Computed values

Task: estimate the rSCAN result for hafnium titanium vanadium nitride (HfTiVN$_{3}$) [P3m1].
Answer: density of states within about 0.2 eV of the Fermi level 0.481 states/eV per atom

Task: estimate the DFT (r2SCAN) result for rhodium(IV) oxide [P4$_{2}$/mnm] (uniaxial [110] strain of +1.5%).
Answer: density of states within about 0.2 eV of the Fermi level 0.605 states/eV per atom

Q: What does DFT (r2SCAN) give for zinc titanium cobalt carbide (ZnTiCo$_{6}$C$_{2}$) [P4/mmm] (remark: doubtful)?
A: The density of states within about 0.2 eV of the Fermi level is 0.375 states/eV per atom.

Task: estimate the revTPSS result for the Ta-V-Ru compound TaVRu$_{2}$ [P4/mmm].
Answer: density of states within about 0.2 eV of the Fermi level 0.941 states/eV per atom and mean Fermi velocity 3.504 10⁵ m/s